Relaxed structures from a DFT study of one H2O molecule in amorphous GeSe2

They can include metastable forms, forms that only their symmetry keeps from distorting, and reference structures, such as a clean host or a free molecule. Many lattices were held, and may come from another functional. Learned potentials proposed many of the starting structures, and made any amorphous part.

A cell of the film with one added H2O (34 Ge, 2 H, 1 O and 68 Se atoms), relaxed in r2SCAN+rVV10:
105
Lattice="14.4688 0.1733 -0.3084 0.1747 14.6776 0.3222 -0.3135 0.3205 15.156" pbc="T T T"
Ge 10.176 3.695 0.058
Ge 1.495 3.203 0.37
Se 0.756 5.473 0.57
Se 4.13 7.535 0.598
Se 11.56 9.038 0.568
Ge 2.452 9.196 0.635
Se 6.338 12.481 0.557
Se 12.189 4.743 0.818
Ge 14.364 0.88 0.867
Ge 4.797 14.373 0.956
Ge 6.836 2.878 1.229
Se 8.2 9.94 1.535
Se 10.316 13.102 1.538
Se 0.274 12.995 1.613
Se 12.231 1.472 1.788
Se 6.083 5.068 1.912
Se 9.11 2.809 1.972
Se 5.656 1.139 2.269
Se 1.543 1.931 2.381
Ge 10.154 8.736 2.467
Se 1.389 9.51 2.734
Ge 5.635 11.966 2.743
Se 9.396 6.551 2.843
Ge 11.555 5.563 2.943
Se 3.716 13.291 2.889
Ge 9.116 11.708 3.023
Se 5.281 9.616 3.07
Se 13.296 7.148 3.207
Ge 11.595 14.231 3.2
Ge 6.132 4.611 4.249
Ge 3.22 9.642 4.222
Se 10.44 10.181 4.319
Se 7.358 12.582 4.315
Se 13.17 13.082 4.547
Se 9.915 0.279 4.56
Se 11.512 3.984 4.723
Se 7.321 2.626 4.809
Se 3.953 3.996 5.042
Se 2.623 11.575 5.467
Se 7.017 6.444 5.613
Ge 13.279 7.604 5.55
Se 3.442 7.757 5.619
Se 14.305 9.742 5.564
Ge 5.289 2.3 6.016
Se 4.679 14.752 6.21
Ge 11.712 13.899 6.267
Ge 10.58 5.359 6.444
Se 11.088 7.655 6.442
Ge 1.549 8.295 6.953
Se 8.282 5.251 7.134
Se 10.675 11.928 7.148
Se 0.331 6.279 7.306
Se 12.569 0.722 7.386
Ge 3.162 11.357 7.765
Ge 3.269 0.215 7.921
Se 2.116 2.3 7.941
Se 5.548 11.512 7.927
Ge 10.45 1.897 7.983
Se 5.986 2.809 8.215
Se 11.756 4.186 8.224
Se 1.77 13.212 8.331
Se 2.279 9.451 8.908
Se 3.743 5.824 9.032
Se 12.845 9.343 9.02
Ge 3.881 3.443 9.078
Ge 9.885 12.419 9.333
Se 8.178 14.082 9.59
H 5.935 8.956 9.785
Se 8.902 10.332 9.802
Ge 6.086 12.895 9.803
Se 9.813 7.031 10.198
O 6.629 8.515 10.298
Se 4.554 14.608 10.334
Se 10.967 1.368 10.351
Ge 11.097 5.07 10.476
Se 11.797 13.013 10.623
Ge 11.938 7.96 10.722
H 6.191 7.798 10.787
Ge 12.892 10.931 10.776
Se 7.747 3.621 10.882
Se 13.129 5.985 11.283
Se 3.685 3.115 11.421
Ge 3.691 5.484 11.403
Ge 9.994 3.121 11.522
Se 0.637 11.487 11.542
Ge 8.004 10.857 11.939
Se 5.833 11.754 11.86
Se 2.031 6.885 12.315
Se 11.895 9.567 12.46
Se 5.528 6.32 12.716
Ge 7.151 4.603 12.951
Se 7.988 8.894 13.258
Se 9.359 12.228 13.411
Se 10.47 2.3 13.689
Se 14.189 2.322 13.939
Ge 0.557 11.281 13.886
Se 3.17 0.672 14.009
Se 8.88 5.81 14.042
Se 6.46 2.67 14.082
Se 0.177 8.996 14.541
Se 13.325 12.925 14.469
Se 3.315 3.989 14.604
Ge 2.487 6.229 14.601
Ge 9.318 10.25 14.658
Se 2.734 11.575 14.74

A cell of the film with one added H2O (34 Ge, 2 H, 1 O and 68 Se atoms), relaxed in r2SCAN+rVV10:
105
Lattice="14.4688 0.1733 -0.3084 0.1747 14.6776 0.3222 -0.3135 0.3205 15.156" pbc="T T T"
Ge 10.314 3.805 0.007
Se 11.577 9.036 0.483
Se 4.253 7.531 0.634
Ge 2.473 9.081 0.603
Se 6.391 12.372 0.587
Ge 1.738 2.886 0.75
Se 12.351 4.81 0.754
Ge 14.408 0.662 1.016
Ge 5.004 14.331 1.064
Ge 7.011 2.861 1.205
Se 1.253 5.133 1.377
Se 10.26 13.163 1.518
Se 8.246 9.894 1.555
Se 12.263 1.442 1.715
Se 0.167 12.773 1.702
Se 6.245 5.073 1.796
Se 9.285 2.896 1.943
Se 5.955 1.075 2.314
Ge 10.246 8.727 2.436
Se 1.65 1.463 2.662
Se 1.423 9.414 2.707
Se 9.493 6.544 2.812
Ge 5.697 11.881 2.796
Ge 11.671 5.598 2.877
Se 3.841 13.294 2.939
Ge 9.166 11.686 2.998
Se 5.325 9.554 3.14
Se 13.354 7.229 3.189
Ge 11.519 14.297 3.192
Ge 6.148 4.68 4.139
Ge 3.227 9.608 4.223
Se 10.597 10.213 4.237
Se 7.432 12.483 4.358
Se 9.86 0.406 4.537
Se 13.069 13.122 4.544
Se 11.623 4.038 4.672
Se 7.322 2.728 4.815
Se 3.931 4.059 4.801
Se 2.622 11.6 5.367
Se 7.01 6.546 5.476
Ge 13.307 7.678 5.537
Se 14.322 9.818 5.525
Se 3.419 7.778 5.687
Se 4.502 0.214 5.872
Ge 5.237 2.453 5.956
Ge 11.624 13.986 6.248
Ge 10.595 5.425 6.333
Se 11.101 7.719 6.386
Se 8.286 5.375 7.007
Ge 1.53 8.395 6.994
Se 10.522 12.031 7.101
Se 12.52 0.765 7.37
Se 0.296 6.396 7.379
Ge 3.174 11.453 7.663
Se 5.554 11.68 7.794
Ge 3.236 0.316 7.886
Ge 10.403 1.954 7.95
Se 2.066 2.382 7.998
Se 5.908 3.092 8.127
Se 11.703 4.233 8.138
Se 1.761 13.298 8.219
Se 2.3 9.615 8.882
Se 12.614 9.602 8.88
Ge 3.821 3.505 9.151
Ge 9.779 12.499 9.299
Se 3.419 5.83 9.386
Se 8.102 14.166 9.601
Ge 6.034 12.951 9.746
Se 8.853 10.39 9.845
Se 9.795 7.124 10.119
Se 10.981 1.471 10.307
Se 4.522 14.673 10.29
Ge 11.081 5.169 10.372
Ge 11.939 8.075 10.563
Se 11.64 13.116 10.645
Ge 12.756 11.052 10.744
Se 7.76 3.65 10.873
O 0.66 8.256 10.94
Se 13.149 6.106 11.025
H 0.737 9.21 11.126
Se 3.952 2.916 11.447
Ge 10.027 3.232 11.475
Se 0.513 11.601 11.556
Ge 3.657 5.249 11.702
H 1.173 7.828 11.652
Se 5.771 11.778 11.797
Ge 7.964 10.961 11.971
Se 11.89 9.583 12.399
Se 5.51 6.281 12.829
Se 1.801 6.036 12.895
Ge 7.2 4.637 12.954
Se 7.91 8.961 13.247
Se 9.341 12.275 13.449
Se 10.64 2.441 13.617
Ge 0.516 11.192 13.896
Se 8.939 5.885 13.995
Se 3.383 0.703 14.111
Se 6.695 2.63 14.065
Se -0.098 2.043 14.485
Se 0.2 8.892 14.502
Se 13.299 12.838 14.483
Ge 9.307 10.256 14.643
Se 2.711 11.48 14.705
Se 3.535 3.473 14.856
Ge 2.816 5.828 15.095

A cell of the film with one added H2O (34 Ge, 2 H, 1 O and 68 Se atoms), relaxed in r2SCAN+rVV10:
105
Lattice="14.4688 0.1733 -0.3084 0.1747 14.6776 0.3222 -0.3135 0.3205 15.156" pbc="T T T"
Ge 10.106 3.71 0.029
Ge 1.481 3.15 0.387
Se 4.104 7.527 0.503
Se 0.773 5.425 0.639
Se 11.511 8.95 0.589
Ge 2.39 9.153 0.604
Se 6.297 12.411 0.555
Se 12.122 4.748 0.785
Ge 14.321 0.845 0.869
Ge 4.76 14.313 0.935
Ge 6.783 2.843 1.204
Se 8.167 9.923 1.563
Se 0.252 12.965 1.618
Se 10.254 13.095 1.571
Se 12.178 1.451 1.755
Se 6.004 5.019 1.897
Se 9.057 2.818 1.953
Se 5.641 1.07 2.237
Se 1.514 1.868 2.392
Ge 10.106 8.695 2.497
Se 1.347 9.488 2.708
Ge 5.587 11.904 2.746
Ge 11.487 5.539 2.919
Se 9.321 6.515 2.856
Se 3.671 13.234 2.869
Se 5.235 9.559 3.078
Ge 9.073 11.688 3.058
Se 13.215 7.136 3.189
Ge 11.552 14.23 3.21
Ge 6.046 4.538 4.226
Ge 3.167 9.595 4.222
Se 10.412 10.155 4.335
Se 7.295 12.543 4.331
Se 13.154 13.088 4.53
Se 9.884 0.263 4.591
Se 11.473 3.953 4.693
Se 7.229 2.547 4.779
Se 3.855 3.921 4.983
Ge 13.192 7.584 5.534
Se 14.219 9.719 5.54
Se 2.585 11.519 5.49
Se 6.917 6.358 5.612
Se 3.325 7.682 5.582
Ge 5.185 2.23 5.973
Se 4.544 14.693 6.181
Ge 11.704 13.879 6.265
Ge 10.511 5.316 6.407
Se 10.995 7.617 6.416
Ge 1.455 8.266 6.94
Se 8.219 5.156 7.096
Se 10.738 11.856 7.124
Se 0.226 6.253 7.294
Se 12.556 0.682 7.408
Ge 3.082 11.291 7.809
Se 2.008 2.27 7.935
Ge 10.429 1.837 8.014
Se 5.46 11.439 8.022
Se 5.897 2.787 8.151
Se 11.676 4.161 8.205
Ge 3.318 14.856 8.217
Se 1.674 13.147 8.347
Se 2.216 9.357 8.904
Ge 3.797 3.415 9.037
Se 3.646 5.79 8.982
Se 12.719 9.337 9.003
Ge 9.774 12.411 9.218
Se 8.095 14.11 9.208
Ge 6.038 12.96 9.754
Se 8.8 10.352 9.869
Se 9.71 7.014 10.165
Se 4.478 14.639 10.282
Se 11.002 1.374 10.377
Ge 10.988 5.046 10.448
Se 11.611 12.995 10.619
Ge 11.835 7.941 10.7
Ge 12.743 10.922 10.768
Se 7.673 3.511 10.868
Se 13.018 5.964 11.253
Se 3.692 3.094 11.386
Ge 3.686 5.464 11.354
Ge 9.927 3.088 11.513
Se 0.49 11.482 11.525
O 3.878 9.488 11.741
H 3.193 8.863 12.034
Ge 8.051 11.02 12.024
Se 6 12.153 11.978
Se 1.906 6.702 12.299
H 3.916 10.16 12.438
Se 11.801 9.523 12.458
Se 5.535 6.36 12.584
Ge 7.074 4.59 12.901
Se 7.87 9.009 13.275
Se 9.514 12.236 13.506
Se 10.428 2.306 13.685
Se 14.158 2.295 13.946
Ge 0.458 11.241 13.865
Se 3.138 0.615 13.985
Se 8.806 5.808 13.983
Se 6.424 2.65 14.054
Se 0.115 8.948 14.515
Se 13.249 12.871 14.511
Se 3.291 3.915 14.591
Ge 2.463 6.158 14.591
Ge 9.299 10.235 14.703
Se 2.652 11.541 14.696

A cell of the film with one added H2O (34 Ge, 2 H, 1 O and 68 Se atoms), relaxed in r2SCAN+rVV10:
105
Lattice="14.2692 0.4928 0.2556 0.4714 14.204 0.0246 0.2429 0.0458 15.202" pbc="T T T"
Ge 5.098 4.127 0.47
Se 2.955 5.129 0.512
Se 10.616 5.361 0.522
Se 6.649 5.94 0.55
Se 5.887 10.691 0.816
Ge 3.432 13.33 0.85
Se 1.753 11.484 0.858
Se 9.493 11.484 0.852
Se 1.547 1.053 1.278
Se 12.172 9.045 1.739
Ge 10.62 13.413 1.704
Ge 7.925 2.423 1.941
Se 8.663 8.019 2.187
Se 5.531 2.725 2.381
Ge 10.099 9.88 2.472
Se 8.656 14.4 2.7
Se 0.56 6.42 2.784
Se 4.93 7.625 2.848
Ge 4.942 11.008 2.905
Se 12.599 13.285 3.062
Se 4.121 13.19 3.169
Se 8.891 4.075 3.262
Se 3.354 9.285 3.367
Ge 13.074 8.297 3.8
Ge 6.989 8.466 3.815
Ge 6.543 4.806 3.946
Se 6.754 10.72 4.439
Se 3.319 4.904 4.496
Se 10.032 10.794 4.651
Ge 12.226 11.625 4.743
Se 14.086 10.177 4.822
Ge 1.062 5.375 4.878
Se 11.057 1.425 5.125
Se 11.405 7.351 5.211
Se 0.908 13.67 5.4
Se 13.657 4.244 5.608
Se 7.957 7.208 5.631
Se 6.378 3.485 6.026
Se 4.241 11.993 6.376
Se 10.276 3.177 6.511
Ge 4.114 3.935 6.538
Se 4.503 8.157 6.49
Ge 12.85 6.199 6.718
Se 0.661 6.843 6.705
Ge 13.052 14.522 6.661
Se 2.476 2.228 6.754
Se 12.083 12.359 7
Ge 2.066 12.506 7.135
Ge 6.711 8.229 7.355
Se 5.483 0.539 7.493
Ge 3.804 10.055 7.693
Se 1.427 10.276 7.662
Se 7.332 10.493 7.855
Se 9.454 14.064 8.219
Se 4.062 5.371 8.448
Ge 3.423 1.02 8.54
Ge 10.258 1.854 8.484
Se 11.569 5.91 8.685
Se 12.561 1.298 8.779
Ge 12.718 9.911 8.772
Se 0.554 3.763 9.173
Se 2.233 13.651 9.209
Ge 7.033 0.629 9.264
Se 7.021 7.336 9.536
Se 10.436 9.774 9.717
Ge 2.745 4.208 10.028
Ge 6.611 9.664 9.97
Se 4.26 10.083 10.023
Se 7.243 2.811 10.198
Se 13.385 11.757 10.336
Ge 13.28 5.796 10.359
Se 9.591 2.948 10.467
Se 6.386 13.098 10.463
Se 3.79 2.133 10.608
Se 14.114 8.057 10.561
Ge 11.32 11.237 11.277
Se 2.955 5.629 11.92
Se 10.1 13.169 11.985
Se 12.208 4.597 12.1
Se 7.703 10.09 12.065
Ge 7.837 12.518 12.234
Se 8.725 5.744 12.457
Se 1.6 9.528 12.53
Ge 13.77 8.949 12.789
Se 1 13.573 12.84
Se 10.069 7.695 12.867
Se 4.233 11.343 13.112
Se 0.848 3.029 13.261
H 6.194 8.869 13.314
Se 11.827 10.135 13.403
Se 5.105 2.839 13.73
Ge 2.977 3.972 13.651
Ge 11.794 6.288 13.729
Ge 1.913 11.574 13.716
Ge 4.773 13.775 13.671
O 5.481 8.351 13.754
H 5.912 7.599 14.216
Se 7.193 13.505 14.239
Se 13.905 7.183 14.343
Ge 0.469 1.046 14.554
Ge 8.773 4.924 14.683
Se 8.466 2.576 14.766
Se 11.742 14.263 14.843
Ge 4.191 9.548 15.089
Se 12.422 2.04 15.306

A cell of the film with one added H2O (34 Ge, 2 H, 1 O and 68 Se atoms), relaxed in r2SCAN+rVV10:
105
Lattice="14.2692 0.4928 0.2556 0.4714 14.204 0.0246 0.2429 0.0458 15.202" pbc="T T T"
Ge 5.172 4.417 0.276
Se 6.728 6.172 0.279
Se 12.207 1.961 0.4
Se 2.998 5.307 0.419
Se 10.636 5.356 0.376
Ge 3.214 9.091 0.824
Se 5.487 10.136 0.758
Se 1.726 11.316 0.919
Se 9.342 11.53 0.913
Ge 3.488 13.174 0.955
Se 1.592 0.846 1.55
Ge 10.59 13.443 1.629
Se 12.199 9.244 1.667
Ge 7.962 2.538 1.805
O 13.642 3.912 1.91
H 13.946 4.835 1.902
Se 8.859 7.959 2.244
Se 5.568 3.001 2.265
Ge 10.103 9.953 2.49
Se 8.242 0.382 2.679
Se 0.604 6.535 2.662
H 13.249 3.795 2.791
Ge 4.982 10.68 2.949
Se 12.571 13.319 3
Se 8.82 4.314 3.148
Se 4.389 12.971 3.182
Se 3.261 9.12 3.358
Se 5.344 6.814 3.518
Ge 13.1 8.413 3.688
Ge 6.543 4.716 3.88
Ge 7.269 8.184 3.977
Se 3.12 4.524 4.297
Se 6.81 10.442 4.475
Ge 1 5.394 4.73
Se 10.02 10.87 4.669
Ge 12.218 11.678 4.713
Se 14.088 10.244 4.793
Se 11.089 1.436 5.04
Se 11.427 7.391 5.035
Se 0.975 13.672 5.317
Se 13.584 4.303 5.511
Se 6.267 3.444 5.884
Se 8.197 7.194 5.961
Se 10.237 3.149 6.443
Se 4.314 11.987 6.41
Ge 3.974 3.893 6.456
Se 4.507 8.184 6.541
Ge 12.837 6.302 6.617
Se 0.701 6.871 6.56
Ge 13.123 14.564 6.573
Se 2.437 2.136 6.751
Se 12.15 12.424 6.967
Ge 2.113 12.506 7.076
Se 5.532 0.657 7.531
Ge 6.706 8.261 7.452
Se 1.431 10.299 7.623
Ge 3.815 10.08 7.764
Se 7.296 10.527 7.949
Se 9.496 14.024 8.244
Ge 10.3 1.827 8.422
Se 4.076 5.316 8.357
Ge 3.432 1.013 8.572
Se 11.577 6.042 8.596
Se 12.625 1.361 8.678
Ge 12.679 9.966 8.783
Se 0.545 3.847 9.033
Se 2.251 13.623 9.18
Ge 7.092 0.625 9.315
Se 6.89 7.384 9.647
Se 10.388 9.85 9.712
Ge 2.711 4.204 9.975
Ge 6.544 9.727 10.075
Se 4.207 10.205 10.096
Se 7.353 2.841 10.169
Ge 13.304 5.885 10.271
Se 13.337 11.831 10.323
Se 9.699 2.952 10.405
Se 14.11 8.147 10.532
Se 3.725 2.149 10.632
Se 6.367 13.188 10.555
Ge 11.28 11.299 11.282
Se 2.858 5.621 11.868
Se 12.338 4.639 12.024
Se 10.037 13.192 12.05
Se 8.846 5.745 12.246
Se 7.566 10.091 12.194
Ge 7.788 12.483 12.328
Se 1.621 9.572 12.501
Se 10.121 7.718 12.742
Ge 13.787 9.027 12.786
Se 4.276 11.426 13.099
Se 1.016 13.609 13.063
Se 11.809 10.167 13.387
Se 0.845 2.986 13.461
Ge 2.958 3.998 13.647
Ge 11.848 6.329 13.63
Se 5.113 2.911 13.726
Ge 2.026 11.564 13.746
Ge 4.719 13.76 13.758
Se 13.925 7.242 14.321
Se 7.136 13.41 14.364
Ge 8.79 5.026 14.498
Se 8.456 2.665 14.652
Ge 0.51 1.024 14.828
Se 11.735 14.354 14.812

A cell of the film with one added H2O (34 Ge, 2 H, 1 O and 68 Se atoms), relaxed in r2SCAN+rVV10:
105
Lattice="14.2692 0.4928 0.2556 0.4714 14.204 0.0246 0.2429 0.0458 15.202" pbc="T T T"
Ge 5.212 4.366 0.349
Se 6.714 6.179 0.315
Se 3.003 5.207 0.444
Se 10.655 5.461 0.444
Ge 3.22 9.073 0.846
Se 5.446 10.223 0.807
Se 1.691 11.265 0.794
Se 9.412 11.649 0.933
Ge 3.466 13.11 0.878
Se 1.41 0.744 1.298
H 11.22 2.631 1.483
Se 12.179 9.264 1.698
Ge 10.598 13.571 1.772
Ge 8.216 2.62 1.983
O 10.564 2.356 2.16
Se 8.788 8.07 2.201
Se 5.661 3.013 2.327
Ge 10.094 10.021 2.495
Se 0.491 6.476 2.648
Se 8.146 0.387 2.707
H 10.987 2.41 3.041
Ge 4.891 10.751 2.992
Se 12.574 13.368 3.126
Se 4.229 13.033 3.168
Se 8.777 4.487 3.346
Se 3.17 9.193 3.368
Se 5.286 6.864 3.519
Ge 13.061 8.402 3.718
Ge 6.464 4.78 3.905
Ge 7.208 8.259 3.95
Se 3.062 4.542 4.282
Se 6.751 10.515 4.482
Ge 0.924 5.378 4.719
Se 9.999 10.896 4.69
Se 14.067 10.233 4.821
Ge 12.207 11.673 4.786
Se 11.383 7.433 5.102
Se 10.947 1.364 5.252
Se 0.928 13.703 5.371
Se 13.511 4.285 5.521
Se 6.219 3.573 5.94
Se 8.174 7.254 5.913
Ge 3.913 3.963 6.449
Se 4.3 12.027 6.375
Se 4.508 8.229 6.52
Se 10.191 3.138 6.617
Ge 12.793 6.276 6.64
Se 0.657 6.841 6.569
Ge 13.105 14.526 6.697
Se 2.435 2.158 6.752
Se 12.148 12.374 7.057
Ge 2.116 12.537 7.097
Ge 6.706 8.3 7.434
Se 5.561 0.654 7.505
Se 1.446 10.326 7.63
Ge 3.832 10.12 7.75
Se 7.311 10.559 7.946
Se 3.963 5.429 8.323
Se 9.5 14.008 8.303
Ge 3.471 1.037 8.548
Ge 10.3 1.796 8.579
Se 11.545 6.017 8.634
Se 12.629 1.331 8.796
Ge 12.723 9.91 8.786
Se 0.534 3.797 9.09
Se 2.296 13.652 9.195
Ge 7.08 0.631 9.318
Se 6.88 7.406 9.623
Se 10.432 9.803 9.717
Ge 2.718 4.237 9.967
Ge 6.559 9.749 10.066
Se 4.227 10.262 10.083
Se 7.339 2.841 10.192
Ge 13.282 5.844 10.291
Se 13.39 11.776 10.33
Se 14.13 8.087 10.526
Se 3.822 2.209 10.576
Se 9.672 2.882 10.569
Se 6.371 13.187 10.561
Ge 11.322 11.265 11.277
Se 2.945 5.639 11.868
Se 10.081 13.171 12.009
Se 12.327 4.627 12.077
Se 7.612 10.09 12.173
Se 8.859 5.765 12.31
Ge 7.83 12.481 12.306
Se 1.71 9.445 12.428
Se 10.148 7.735 12.769
Ge 13.838 8.986 12.771
Se 1.018 13.377 12.788
Se 4.397 11.33 13.092
Se 1.001 2.923 13.205
Se 11.883 10.158 13.39
Ge 3.066 3.988 13.615
Ge 2.119 11.446 13.626
Se 5.21 2.901 13.746
Ge 11.869 6.349 13.663
Ge 4.757 13.7 13.688
Se 13.961 7.231 14.341
Se 7.163 13.427 14.332
Ge 0.599 0.892 14.426
Ge 8.81 5.06 14.57
Se 12.51 1.986 14.768
Se 8.552 2.705 14.8
Se 11.744 14.191 14.826

A cell of the film with one added H2O (34 Ge, 2 H, 1 O and 68 Se atoms), relaxed in r2SCAN+rVV10:
105
Lattice="14.2692 0.4928 0.2556 0.4714 14.204 0.0246 0.2429 0.0458 15.202" pbc="T T T"
Ge 5.177 4.429 0.3
Se 6.724 6.195 0.288
Se 2.991 5.296 0.434
Se 10.634 5.42 0.404
Ge 3.278 9.118 0.773
Se 5.501 10.264 0.759
Se 1.721 11.291 0.87
Se 9.373 11.584 0.908
Ge 3.481 13.149 0.939
Se 1.496 0.794 1.451
Se 12.187 9.225 1.679
Ge 10.599 13.488 1.676
Ge 7.968 2.58 1.845
Se 8.803 8.03 2.197
Se 5.576 3.034 2.292
Ge 10.104 9.982 2.479
Se 8.253 0.424 2.726
Se 0.52 6.463 2.65
Ge 4.97 10.742 2.961
Se 12.602 13.3 2.984
Se 8.825 4.355 3.179
Se 4.274 12.997 3.212
Se 3.284 9.118 3.319
Se 5.293 6.889 3.477
Ge 13.089 8.398 3.709
Ge 6.541 4.798 3.894
Ge 7.228 8.252 3.945
Se 3.103 4.553 4.31
Se 6.793 10.507 4.478
Ge 0.956 5.379 4.729
Se 10.034 10.892 4.662
Ge 12.244 11.679 4.716
Se 14.115 10.246 4.762
Se 11.08 1.421 5.096
Se 11.418 7.457 5.122
Se 0.981 13.694 5.351
Se 13.541 4.296 5.531
Se 6.231 3.439 5.86
Se 8.162 7.181 5.873
Se 4.332 11.998 6.441
Se 10.155 3.12 6.472
Ge 3.95 3.918 6.462
Se 4.521 8.185 6.532
Ge 12.833 6.291 6.646
Se 0.699 6.86 6.567
Ge 13.125 14.571 6.607
Se 2.44 2.141 6.769
Se 12.179 12.409 6.979
Ge 2.125 12.516 7.096
Ge 6.731 8.243 7.431
Se 5.55 0.686 7.535
Se 1.439 10.303 7.614
H 7.675 4.531 7.824
Ge 3.819 10.07 7.758
Se 7.302 10.513 7.947
O 8.498 5.017 8.004
Se 9.508 13.972 8.265
Ge 10.277 1.797 8.447
Se 4.086 5.333 8.368
Ge 3.449 1.02 8.586
Se 11.59 6.03 8.64
Se 12.605 1.362 8.718
Ge 12.693 9.963 8.783
H 8.765 4.75 8.899
Se 0.566 3.834 9.072
Se 2.273 13.628 9.203
Ge 7.092 0.546 9.326
Se 6.936 7.373 9.627
Se 10.401 9.851 9.713
Ge 2.737 4.212 9.992
Ge 6.543 9.697 10.067
Se 4.204 10.165 10.088
Ge 13.321 5.88 10.291
Se 13.351 11.833 10.326
Se 7.341 2.664 10.405
Se 9.706 2.856 10.491
Se 14.133 8.141 10.532
Se 6.343 13.113 10.525
Se 3.761 2.155 10.646
Ge 11.293 11.301 11.281
Se 2.897 5.637 11.877
Se 12.338 4.646 12.05
Se 10.026 13.178 12.057
Se 7.562 10.062 12.193
Se 8.853 5.77 12.265
Ge 7.778 12.453 12.308
Se 1.656 9.535 12.474
Se 10.138 7.743 12.748
Ge 13.809 9.019 12.778
Se 0.944 13.506 12.958
Se 4.304 11.435 13.081
Se 0.882 2.979 13.395
Se 11.841 10.175 13.386
Ge 2.986 4.007 13.648
Ge 11.856 6.349 13.643
Se 5.142 2.928 13.739
Ge 2.045 11.53 13.696
Ge 4.714 13.77 13.744
Se 13.939 7.25 14.329
Se 7.132 13.449 14.317
Ge 8.796 5.053 14.52
Ge 0.52 0.961 14.665
Se 8.474 2.693 14.688
Se 11.705 14.367 14.822
Se 12.478 2.066 15.363

A cell of the film with one added H2O (34 Ge, 2 H, 1 O and 68 Se atoms), relaxed in r2SCAN+rVV10:
105
Lattice="14.2692 0.4928 0.2556 0.4714 14.204 0.0246 0.2429 0.0458 15.202" pbc="T T T"
Se 12.195 1.99 0.253
Ge 5.11 4.43 0.318
Se 2.928 5.313 0.442
Se 10.561 5.395 0.441
Se 6.674 6.177 0.368
Se 5.432 10.232 0.833
Ge 3.193 9.105 0.871
Se 1.664 11.281 0.933
Se 9.28 11.579 0.96
Ge 3.452 13.121 0.999
Se 1.471 0.774 1.517
Se 12.114 9.265 1.714
Ge 10.517 13.482 1.724
Ge 7.881 2.56 1.873
Se 5.485 3.014 2.312
Se 8.766 8 2.275
Ge 10.026 9.985 2.531
Se 0.442 6.472 2.665
Se 8.163 0.412 2.765
Ge 4.908 10.7 3.042
Se 12.509 13.334 3.064
Se 8.737 4.329 3.221
Se 4.251 12.971 3.271
Se 3.195 9.116 3.399
Se 5.263 6.837 3.552
Ge 13.013 8.404 3.73
Ge 6.457 4.742 3.931
Ge 7.195 8.2 4.026
Se 3.018 4.558 4.328
Se 6.736 10.452 4.556
Ge 0.868 5.381 4.744
Se 9.948 10.902 4.71
Se 14.032 10.245 4.803
Ge 12.16 11.674 4.766
Se 11.013 1.424 5.126
Se 11.335 7.449 5.122
Se 0.91 13.667 5.381
Se 13.45 4.3 5.542
Se 6.16 3.485 5.937
Se 8.128 7.187 5.994
Se 10.176 3.142 6.527
Ge 3.86 3.935 6.488
Se 4.276 11.988 6.494
Se 0.609 6.859 6.584
Se 4.458 8.175 6.58
Ge 13.059 14.551 6.644
Ge 12.743 6.294 6.664
Se 2.346 2.156 6.79
Se 12.091 12.405 7.025
Ge 2.061 12.496 7.13
Ge 6.652 8.239 7.515
Se 5.451 0.697 7.555
Se 1.38 10.284 7.648
Ge 3.763 10.061 7.814
Se 7.206 10.492 8.069
Se 9.417 14.019 8.276
Se 3.926 5.37 8.388
Ge 10.233 1.809 8.495
Ge 3.354 1.028 8.603
Se 11.472 6.064 8.646
Se 12.552 1.329 8.759
Ge 12.628 9.963 8.82
Se 0.423 3.828 9.067
Se 2.194 13.624 9.229
Ge 7.013 0.628 9.335
Se 6.816 7.32 9.69
Se 10.336 9.872 9.754
Ge 2.592 4.204 9.985
Se 4.106 10.127 10.149
Se 7.285 2.841 10.198
Ge 6.44 9.638 10.186
Ge 13.196 5.876 10.314
Se 13.314 11.814 10.371
Se 9.626 2.922 10.484
Se 14.035 8.127 10.571
Se 6.301 13.182 10.57
Se 3.64 2.174 10.661
Ge 11.245 11.312 11.322
Se 2.659 5.62 11.897
Se 12.271 4.631 12.09
Se 10.006 13.219 12.068
Se 8.777 5.74 12.302
H 4.712 7.16 12.256
Se 7.521 10.116 12.265
Ge 7.756 12.494 12.323
O 5.4 7.811 12.474
Se 1.586 9.5 12.54
Se 10.047 7.716 12.778
Ge 13.722 9.01 12.824
Se 0.888 13.476 13.028
Se 4.257 11.39 13.141
H 5.173 8.152 13.351
Se 11.762 10.177 13.427
Se 0.805 2.945 13.471
Se 5.082 2.971 13.72
Ge 2.901 4.001 13.675
Ge 11.772 6.335 13.679
Ge 1.997 11.5 13.757
Ge 4.67 13.732 13.79
Se 13.843 7.247 14.383
Se 7.094 13.442 14.357
Ge 8.723 5.038 14.555
Ge 0.477 0.925 14.742
Se 8.389 2.679 14.719
Se 11.636 14.365 14.878
